Calculated properties

formula  case  theory  remark  electron-impact ionisation rate coefficient for Maxwellian electrons at kT = 2 eV [m³/s]  electron-impact ionisation rate coefficient for Maxwellian electrons at kT = 3 eV [m³/s]  electron-impact ionisation rate coefficient for Maxwellian electrons at kT = 5 eV [m³/s]  electron-impact ionisation rate coefficient for Maxwellian electrons at kT = 10 eV [m³/s]
gaseous Sc(allyl)3  name: tris(allyl)scandium  binary-encounter-Bethe (BEB) theory on G0W0 levels//ωB97X-D3(BJ)  not checked against measurements  1.8e-15  1e-14  5.1e-14  2.3e-13
gaseous SiF2(NiPr2)  name: (diisopropylamido)difluorosilicon  binary-encounter-Bethe (BEB) theory on G0W0 levels//ωB97X-D3(BJ)  not checked against measurements  4.7e-16  3.8e-15  2.7e-14  1.5e-13